Computed values

Q: What does HSEsol give for Pb$_{5}$(PO$_{4}$)$_{3}$Cl (space group P6$_{3}$/m, #176)?
A: The calculated E$_{g}$ is 4.47 eV.

Task: estimate the DFT-PBE result for SrMgSnSe$_{4}$ (space group Fdd2, #43).
Answer: formation enthalpy -1.11 eV per atom